W3MoS3Se5 (No. 156), P atom occupying a Se lattice site (P_Se) (site 1 of 5), substitution level 1/15 / rev-vdW-DF2 / cell length a 3.252 Å / c-axis length 25.43 Å / average nearest-neighbor distance at the 3-coordinate dopant site 2.434 Å / ΔV/V (per-atom volumes) -0.748 %
SrIn2I4 (No. 12), Te atom occupying an I lattice site (Te_I) (3-fold site), substitution level 1/20 / r2SCAN+rVV10 / cell length a 15.28 Å / unit-cell parameter b 4.705 Å / c-axis length 10.49 Å / average nearest-neighbor distance at the 3-coordinate dopant site 3.037 Å / ΔV/V (per-atom volumes) -0.896 %
NaAuC2 (No. 123) / HSE06 / cell length a 3.794 Å / c-axis length 5.209 Å / calculated density 5.404 g/cm3 / avg. NN distance r_NN 1.802 Å / separation of the closest pair of atoms 1.234 Å
Ag6Sn5 (No. 12) / r2SCAN / cell length a 7.163 Å / unit-cell parameter b 11.89 Å / c-axis length 5.923 Å
Sr6Ga5N (No. 167), Fe atom occupying a Ga lattice site (Fe_Ga) (3-fold site), substitution level 1/10 / r2SCAN / cell length a 7.567 Å / c-axis length 40.49 Å / average nearest-neighbor distance at the 3-coordinate dopant site 2.579 Å / ΔV/V (per-atom volumes) 1.028 %
ScHf2Pt9 (No. 123) / r2SCAN / cell length a 3.997 Å / c-axis length 11.98 Å
Mg5Zn (No. 187) / r2SCAN / cell length a 3.151 Å / c-axis length 14.72 Å / calculated density 2.453 g/cm3 / avg. NN distance r_NN 2.993 Å / separation of the closest pair of atoms 2.834 Å
Na2SnF6 (P-31m), Hg substituting for Na, 1 in 6 / r2SCAN / cell length a 5.566 Å / c-axis length 4.769 Å / average nearest-neighbor distance at the 6-coordinate dopant site 2.500 Å / ΔV/V (per-atom volumes) 5.697 %